DFT results

When the reaction C4H10O3P* + H* → BuPO3H2 at a full inhibitor layer of butylphosphonic acid (bound by BuPO3H2 + OH* → PC4H10O3* + H2O; 3.4 per nm²) on amorphous SiO2 film surface with an areal OH density of 4.1/nm² (A = 1.45 nm² per cell) is calculated with ωB97M-V//r2SCAN+rVV10 (remark: r2SCAN+rVV10 missed its lab check on layers' densities and losses; one patch of a glass that a learned potential made; other bonds change too; the slab has a lower form), the heat of reaction at the DFT energy level (ΔE), to adsorbed products is 0.95 eV, the ΔE_r (gaseous product desorbed) is 3.72 eV and the product desorption energy is 2.77 eV. When NH* dissociation into H* and N* on C-covered Rh(111) (4.0 C atoms nm⁻²) (in-plane cell area 1.01 nm²) is calculated with r2SCAN+rVV10//rev-vdW-DF2 (remark: not checked against measurements; the layer rearranges into a higher form than its reference, and a lower one may exist; the slab's lower magnetic state isn't used), the surface reaction energy ΔE, each adsorbate in its own cell is 0.31 eV. We ran rev-vdW-DF2 on the surface step CH3CH2OH* + O* → CH3CH2O* + OH* on the (110) face of molybdenum (remark: not checked against measurements) and found that its surface reaction energy ΔE, each adsorbate in its own cell is -0.49 eV. We ran r2SCAN+rVV10 on the etch step (*Ge)3GeCl + Cl2(g) → (*Ge)2GeCl2 + *GeCl (Cl2 breaking the Ge-Ge back bond) on Ge(111), with one Cl on each top Ge atom (1.25 nm² cell) (remark: not checked against measurements; a ligand bridges two atoms, which the equation doesn't show; other bonds change too) and found that its reaction energy referenced to the separated reactants is 0.89 eV. We ran optB88-vdW//r2SCAN+rVV10 on the reaction Mo(C6H6)2 → C12H11Mo* + H* (by C-H scission) at a full inhibitor layer of butanethiol (bound by BuSH → C4H9* + S* + ½ H2; 2.7 per nm²) on bare tungsten(110) (A = 1.48 nm² per cell) (remark: not checked against measurements; a structure isn't fully relaxed; the inhibitors move aside, over an unknown barrier) and found that its reaction energy to the adsorbed products, relative to the separated reactants is -0.56 eV. We ran r2SCAN+rVV10 on the reaction Ge-H* + GeH4 → Ge-GeH3* + H2 on Si0.5Ge0.5(100)-2×1 surface with one hydrogen atom bonded to each end of every dimer (A = 1.22 nm² per cell) (remark: not checked against measurements; one random arrangement of the alloy) and found that its reaction energy to the adsorbed products, relative to the separated reactants is -0.42 eV, its reaction energy between isolated reactants and isolated products is -0.41 eV and its product desorption energy is 0.01 eV. When the reaction BCl3 → BCl2* + Cl* (opening one of the surface's Si-Si bonds) on Cl-terminated Si(100)-(2×1), one Cl per surface dimer atom (A = 1.18 nm² per cell) is calculated with HSE06-D3(BJ)//r2SCAN+rVV10 (remark: not checked against measurements), the reaction energy to the adsorbed products, relative to the separated reactants is 1.65 eV. We ran RPBE//rev-vdW-DF2 on the abstraction of one CH3CH(CH2)CH3 ligand from Al(CH3CH(CH2)CH3)3Cl* by RhCl2* to yield Al(CH3CH(CH2)CH3)2Cl* and Rh(CH3CH(CH2)CH3)Cl2* on Al/Rh-terminated RhAl(110) (remark: this method puts whole depositions too far uphill; an adsorbate has partly split) and found that its surface reaction energy ΔE, each adsorbate in its own cell is -0.60 eV. When the surface reaction HI_ads → H_ads + I_ads on the Si termination of PtSi(011) (cell parameters b < a < c) is calculated with rev-vdW-DF2 (remark: not checked against measurements), the surface reaction energy ΔE, each adsorbate in its own cell is -1.96 eV. We ran RPBE//rev-vdW-DF2 on the Rh(CH2CHCH2)2* → Rh(CH2CHCH2)(CH2CCH2)* + H* step on the Si-terminated RhSi(011) slab (MnP prototype, axes b < a < c) (remark: this method puts whole depositions too far uphill) and found that its surface reaction energy ΔE, each adsorbate in its own cell is -0.03 eV. We ran optB88-vdW//rev-vdW-DF2 on the surface reaction CH3CCH2* → CH2CCH2* + H* on the Ni-terminated δ-Ni2Si(100) surface (axes b < a < c) (remark: not checked against measurements) and found that its surface reaction energy ΔE, each adsorbate in its own cell is 0.49 eV. We ran r2SCAN+rVV10//rev-vdW-DF2 on splitting of chemisorbed AlClI2 into adsorbed AlClI and an iodine adatom on Al-terminated Al3Ta(110) (remark: this method puts whole depositions too far uphill) and found that its surface reaction energy ΔE, each adsorbate in its own cell is 0.37 eV. When the reaction Mo(PF3)5* → Mo(PF3)4* + PF3* on Si-terminated hexagonal MoSi2(10-11) is calculated with RPBE//rev-vdW-DF2 (remark: this method puts whole depositions too far uphill), the surface reaction energy ΔE, each adsorbate in its own cell is -0.44 eV. When the reaction MoOCl4 → MoOCl3* + Cl* on bare Ta(110) (1.23 nm² cell) is calculated with r2SCAN+rVV10 (remark: not checked against measurements; other bonds change too), the energy of the adsorbed products relative to the separated reactants, with surface annealing is -10.10 eV. When the reaction IrCl3* + AlH2* → AlH2Cl* + IrCl2* on Ir(111) is calculated with rev-vdW-DF2 (remark: this method puts whole depositions too far uphill; a bond is so stretched that an adsorbate may be little more than its pieces), the surface reaction energy ΔE, each adsorbate in its own cell is -1.34 eV. When the reaction Co(EtCp)2* + H* → Co(EtCp)* + EtCpH* on Al/Co-terminated CoAl(110) (EtCpH: 1-ethylcyclopentadiene) is calculated with RPBE//rev-vdW-DF2 (remark: this method puts whole depositions too far uphill), the surface reaction energy ΔE, each adsorbate in its own cell is -0.87 eV. When the surface reaction HI* + O* → OH* + I* on the Si-terminated Mo3Si(110) surface is calculated with optB88-vdW//rev-vdW-DF2 (remark: not checked against measurements), the surface reaction energy ΔE, each adsorbate in its own cell is -1.02 eV. When the dissociation of adsorbed SiH3 into adsorbed SiH2 and H on Ru(0001) is calculated with r2SCAN+rVV10//rev-vdW-DF2 (remark: not checked against measurements), the surface reaction energy ΔE, each adsorbate in its own cell is -0.13 eV. We ran optB88-vdW//rev-vdW-DF2 on the dissociation of adsorbed CH3C(O)CHC(CH2)O into adsorbed CH2C(O)CHC(CH2)O and H on Co(0001) (remark: not checked against measurements) and found that its surface reaction energy ΔE, each adsorbate in its own cell is -0.01 eV. We ran optB88-vdW//r2SCAN+rVV10 on the reaction O-[C3H9Si]* + HfCl4 → O-HfCl3* + [C3H9Si]Cl at a full inhibitor layer of (dimethylamino)trimethylsilane (bound by SiMe3(NMe2) + H* → SiC3H9* + C2H7N; 3.0 per nm²) on hydroxylated monoclinic ZrO2(-111), with 4.5 bridging OH per nm² (1.33 nm² cell) (remark: not checked against measurements) and found that its reaction energy to the adsorbed products, relative to the separated reactants is -0.52 eV and its reaction energy between isolated reactants and isolated products is -0.73 eV. We ran optB88-vdW//rev-vdW-DF2 on the reaction CH3C(C)O* → CH3CC* + O* on Al-terminated RuAl(100) (remark: not checked against measurements) and found that its surface reaction energy ΔE, each adsorbate in its own cell is 0.21 eV. When the reaction Si-C + H2O → Si-OH + H-C of one molecule with one Si-C bond in amorphous silicon oxycarbide with 9% C and no H (modelled as Si42C10O64) (at one 1.89 Å bond picked as typical, with the attacked Si bonded to 2 O and 2 C, and the leaving C to 4 Si at angles of 84°, 103° and 112° to the bond) is calculated with rev-vdW-DF2 on r2SCAN+rVV10 geometries (remark: the same calculation in r2SCAN+rVV10 missed its lab check on reaction energies; the glass is a bond-switching model), the reaction energy relative to the gas-phase molecule and the pristine glass (negative = exothermic) is -0.12 eV. When the reaction [C2H3O2]* + HfCp(NMe2)3 → NMe2* + [C2H3O2]Hf(C5H5)(NMe2)2 (HfCp(NMe2)3 = (cyclopentadienyl)tris(dimethylamido)hafnium) at a full inhibitor layer of acetic acid (bound by AcOH + NH2* → C2H3O2* + NH3; 4.3 per nm²) on amorphous Si3N4 with 4.3×10¹⁴ cm⁻² NH2 and 4.3×10¹⁴ cm⁻² NH (A = 1.16 nm² per cell) is calculated with ωB97M-V//r2SCAN+rVV10 (remark: not checked against measurements; its edge-sharing tetrahedra may be unusually reactive; one patch of a glass that a learned potential made; the slab has a lower form), the reaction energy to the adsorbed products, relative to the separated reactants is -1.13 eV and the reaction energy between isolated reactants and isolated products is -0.75 eV. When the elementary step CO2* → CO* + O* on the Al-terminated (110) surface of γ-TiAl is calculated with optB88-vdW//rev-vdW-DF2 (remark: not checked against measurements), the surface reaction energy ΔE, each adsorbate in its own cell is -1.77 eV. When the reaction SiHCH3* → SiCH3* + H* on Si-terminated TaSi2(10-12) is calculated with rev-vdW-DF2 (remark: not checked against measurements; the surface itself rearranges), the surface reaction energy ΔE, each adsorbate in its own cell is -0.13 eV. When the reaction Al(C2H5)F2* → Al(C2H5)F* + F* on Al/Ni-terminated NiAl(110) is calculated with rev-vdW-DF2 (remark: this method puts whole depositions too far uphill), the surface reaction energy ΔE, each adsorbate in its own cell is 0.71 eV. When the reaction [C2H5O]* + Hf(NMe2)4 → NMe2* + [C2H5O]Hf(NMe2)3 (Hf(NMe2)4 = tetrakis(dimethylamido)hafnium) at a full inhibitor layer of ethanol (bound by EtOH + OH* → C2H5O* + H2O; 3.4 per nm²), less one molecule per cell, on Mo native oxide, modeled as a-MoO3 with 4.1 OH/nm² (A = 1.46 nm² per cell) is calculated with rev-vdW-DF2//r2SCAN+rVV10 (remark: not checked against measurements; one patch of a glass that a learned potential made), the reaction energy to the adsorbed products, relative to the separated reactants is -1.67 eV and the reaction energy between isolated reactants and isolated products is -0.77 eV. We ran rev-vdW-DF2 on splitting of chemisorbed SiCl2F2 into adsorbed SiCl2F and a fluorine adatom on Si-terminated NbSi2(10-12) (remark: not checked against measurements) and found that its surface reaction energy ΔE, each adsorbate in its own cell is -0.48 eV. When the reaction SiHOC(CH3)(CHC(CH3)(O))* → acac* + SiH* on Ni/Si-terminated NiSi(010) (axes b < a < c) (acac: acetylacetonate) is calculated with optB88-vdW//rev-vdW-DF2 (remark: not checked against measurements), the surface reaction energy ΔE, each adsorbate in its own cell is -0.57 eV. When the reaction Si-N + NH3 → Si-NH2 + H-N of one molecule with one Si-N bond in amorphous SiOCN with 11% H (modelled as Si40O40N18C10H14) (at one 1.75 Å bond picked for a low transition state and for a low product, with the attacked Si bonded to 2 O and 2 N, and the leaving N to 3 Si at angles of 125° and 126° to the bond) is calculated with PBE0-D3(BJ) on r2SCAN+rVV10 geometries (remark: the same calculation in r2SCAN+rVV10 missed its lab check on reaction energies; the glass is a bond-switching model), the reaction energy relative to the gas-phase molecule and the pristine glass (negative = exothermic) is -1.03 eV. When the reaction Al(C2H5)3Cl* + ScCp2* → Sc(C2H5)Cp2* + Al(C2H5)2Cl* on Al/Sc-terminated Al3Sc(111) is calculated with rev-vdW-DF2 (remark: this method puts whole depositions too far uphill), the surface reaction energy ΔE, each adsorbate in its own cell is -0.24 eV. When the reaction O-H* + O-SiMe2(NMe2)* → (O)2SiMe2* + HNMe2 (later ligand exchange; following O-H* + SiMe2(NMe2)2 → O-SiMe2(NMe2)* + HNMe2; the grafted Si is bonded to one O of the surface) on hydroxylated α-Al2O3 substrate, (0001) face, bridging OH site density 15.3 nm⁻² (A = 1.37 nm² per surface cell) is calculated with RPBE//r2SCAN+rVV10 (remark: not checked against measurements), the net reaction energy to the desorbed, separated products is -0.42 eV, the surface reaction energy excluding product desorption is -0.18 eV and the E_des of the gaseous product is -0.24 eV.